The ligand transfer O* + SF4 → O-SF3* + F*, which hands F to a top Hf atom (originally bonded to 5 O) on clean amorphous HfO₂ surface (surface area of 1.19 nm² per cell) was studied in r2SCAN+rVV10 (remark: one patch of a glass that a learned potential made), where its new F–Hf bond length in the product equals 1.91 Å and its new S–O bond length in the product equals 1.66 Å.
The reaction Si-H + NH3 → Si-NH2 + H2 of one molecule with one Si-H bond in amorphous SiC:H dielectric whose H atomic fraction is 42% (represented by Si₄₀C₄₄H₆₀) (at one Si–H bond of length 1.49 Å chosen for a low saddle-point energy, with nearest neighbours 1 H and 3 C for the attacked atom and 1 Si for the leaving atom) was studied in rev-vdW-DF2 on r2SCAN+rVV10 geometries (remark: the same calculation in r2SCAN+rVV10 missed its lab check on reaction energies; the glass is a bond-switching model), where its reaction energy E_rxn (w.r.t. the isolated molecule and bare glass, by-product outgassed, negative if downhill) equals -0.40 eV.